At the HSE06 hybrid DFT level, a neutral phosphorus vacancy (site 2 of 2) in hexagonal Ta₅As₂P₃ in P-6m2 (30-atom cell, μi = μi(pure element)) (remark: doubtful: it includes the strain energy of another functional's geometry) shows a defect formation energy of 5.1 eV.